DFT results

[MACE-MPA-0 (machine-learned potential)] CdBeSSe [P3m1] (remark: without LO-TO splitting): top zone-centre optical mode = 517 cm^-1
[DFT-PBEsol] Pt3NiGeSi3 [Pm], ε_[100] = -2%, uniaxial: mean density of states in a window of roughly ±0.2 eV centred on E_F = 0.287 states/eV per atom, E_strained − E_unstrained = 3.647 meV atom⁻¹, longitudinal stress in uniaxial tension (+) or compression (−) = -4.192 GPa
[DFT-PBEsol] ZnSnS2 [Pmm2]: theoretical density = 5.005 g/cc, nearest-neighbor distance averaged over all atoms = 2.544 Å, lattice parameter along the a axis = 3.874 Å, length of lattice vector b = 5.381 Å, c-axis lattice parameter = 3.951 Å, average nearest-neighbor distance at the 6-coordinate Zn site = 2.776 Å
[DFT-PBEsol] ThFeSe3 [Cmcm]: volume per atom = 19.5 Å3/atom